{"compound": "B2NAs", "space_group": "C2", "system": "sheet, 2 layers", "method": "HSE06@PBE", "calculated energy band gap [eV]": 2.45}
{"compound": "SrPt2SnAs", "space_group": "P21/m", "system": "(010) surface, 4.5 Å film", "method": "hybrid DFT (HSE06)", "calculated energy band gap [eV]": 0.00}